First-principles data

crystal, space group, case, experiment, functional, result
bismuth gallium oxide Bi₂Ga₄O₉, Pbam, -, -, mBJ, calculated minimum direct gap minus fundamental gap with the modified Becke–Johnson potential 0.06 eV
scandium copper silicide ScCu₂Si₂, I4/mmm, spin-orbit: if heavy, -, DFT-r2SCAN, "r2SCAN square-wire resistivity ρ (w = 8 nm, T = 300 K, any SOC correction included) 33.7 uOhm cm"
InAsSe₃, C2/m, -, -, r2SCAN+rVV10, average volume per atom 24.9 A^3/atom
beta-dimolybdenum nitride(105) surface, -, -, -, DFT-r2SCAN, surface formation energy 2.42 J/m2
Si₃N₄ (silicon nitride), P3, temperature: 300, "Si3N4 (β, P63/m): thermal conductivity = 0.3 W/(cm K), or 30 W/(m K) (ceramic, 298 K, hot-pressed)", Boltzmann equation in r2SCAN, "mean phonon thermal conductivity at 300 K calculated with the r2SCAN functional 121.4 W m-1 K-1; minimum over directions of the lattice thermal conductivity κ_l at 300 K from r2SCAN Boltzmann transport 114.88 W m-1 K-1; max/min LTC anisotropy at 300 K (DFT-r2SCAN + BTE) 1.17; r2SCAN Boltzmann-equation mean phonon linewidth relative to frequency at 300 K 0.18 %; proportion of κ_L due to wave-like phonon tunnelling at 300 K (Boltzmann equation, r2SCAN) 0.32 %"
lithium barium zinc silicide LiBa₃Zn₂Si₃, P6̄2m, -, -, r2SCAN+rVV10, density 4.32 g/cc; energy relative to the most stable decomposition products 53 meV atom⁻¹; cohesive energy (E_coh) 3.30 eV/atom; DOS at E_F 0.32 per eV per atom
ordered Hf₀.₅Zr₀.₅Cl₄, C2, -, -, r2SCAN+rVV10, density 3.53 g/cc; energy relative to the most stable decomposition products 21 meV atom⁻¹; cohesive energy (E_coh) 4.46 eV/atom
zinc beryllium telluride ZnBeTe₂, P4̄m2, -, -, G0W0 from r2SCAN (with r2SCAN's spin-orbit coupling added), minimum vertical band gap from one-shot GW with spin-orbit coupling 2.98 eV; calculated energy difference between the lowest direct and fundamental quasiparticle gaps (G₀W₀ including spin–orbit coupling) 0.26 eV
Sc₂Ti₃Ni₄ZnSn₅, Imm2, -, -, DFT-r2SCAN, magnetic moment 0.00 Bohr magnetons per atom
1T-molybdenum disulphide, -, -, -, "r2SCAN, intrinsic part, bands filled at 300 K", r2SCAN spin Hall conductivity with spin polarization parallel to the spin current 141 ħ/e S/cm; spin Hall conductivity (r2SCAN) -97 ħ/e S/cm
lithium silver tantalum telluride Li₅AgTa₂Te₈, I4̄m2, temperature: 300, -, Boltzmann equation in the hybrid HSE06, "average κ_L at 300 K (HSE06, BTE) 1.07 W m-1 K-1; HSE06-BTE phonon thermal conductivity at 300 K, minimised over all directions 1.03 W m-1 K-1; κ_ph anisotropy ratio (max/min, 300 K, HSE06-BTE) 1.14; HSE06 average phonon linewidth-to-frequency ratio at 300 K 3.8 %; relative coherence contribution to the lattice thermal conductivity at 300 K (BTE, HSE06) 6.17 %"
Cu₃SiS₄, I4̄2m, -, -, DFT-r2SCAN, "r2SCAN square-wire resistivity ρ (w = 8 nm, T = 300 K) 82.1 uOhm cm"
titanium vanadium oxide Ti₅V₂O₁₃, P1̄, -, -, r2SCAN+U, average volume per atom 10.5 A^3/atom
cesium cadmium gallium oxide Cs₃CdGaO₄, P2₁2₁2₁, -, -, DFT-HSE06, calculated band gap 3.52 eV
Mg4Te3Se, P-4m2, -, -, ensemble Monte Carlo (on r2SCAN's valleys corrected by HSE06), (v_peak − v_d(2E_peak))/v_peak for electrons 22 %; electron peak velocity v_peak 1.44 10⁷ cm/s; field required for 90% of maximum electron velocity 62 kV/cm; Monte Carlo electron mobility along the field 340 cm²/Vs; field E_peak of maximum electron drift velocity 86 kV/cm; average energy per electron in an electric field of 100 kV/cm 0.305 eV
ZnIn(AsO₄)F₂, Pna2₁, -, -, DFT-r2SCAN, modulus of rigidity (G) 44 GPa; modulus of elasticity in tension 112 GPa